DFT results

1. orthorhombic Co2ZrSnH6 (Amm2), (001)-plane biaxial strain: -0.8%: DFT (PBEsol) total magnetic moment per atom 0.05 μ_B/atom